r²SCAN gives intermetallic Ca5Au3 (P63/mcm, hexagonal) a D(EF) of 0.60 per eV per atom. r²SCAN predicts that intermetallic La3Ir4Sn4 (I-43m, cubic) has a D(EF) of 0.16 per eV per atom. r²SCAN gives intermetallic SrPd3AgAu (P-6m2, hexagonal) a D(EF) of 0.37 per eV per atom. r²SCAN predicts that intermetallic ZrVSn (P4/nmm, tetragonal) has a D(EF) of 0.50 per eV per atom.